DFT results

When a Cu-for-Ti substitution in rutile (TiO2) (charge -1, spin 1, about D2h symmetry, nucleus: Ti with 6 O at 1.90 to 1.99 Å, 2.92 Å from the atom with the most spin, mean of 2 alike) is calculated with PBEsol on HSE06 geometries (remark: not checked against measurements), the ⁴⁷Ti quadrupolar coupling constant is -16.8 MHz.
We ran hybrid DFT (HSE06) on a substitutional Ti impurity in diamond cubic Si (charge -1, spin 1/2, about D2d symmetry, nucleus: Ti with 4 Si at 2.50 Å, part of the defect and with the most spin) (remark: not checked against measurements; sensitive to the k-mesh) and found that its ⁴⁷Ti quadrupolar coupling constant is 25.2 MHz and its asymmetry parameter η is 0.00.
We ran r²SCAN on HSE06 geometries on Ti on In's site next to interstitial O in bixbyite In2O3 (space group Ia-3) (charge 0, spin 1/2, on the In site with 6 O at a mean 2.19 Å, about C1 symmetry, nucleus: Ti with 7 O at 1.85 to 2.23 Å, part of the defect, 1.85 Å from the atom with the most spin) (remark: not checked against measurements; this charge is never the stable one) and found that its ⁴⁷Ti quadrupolar coupling constant is -38.5 MHz.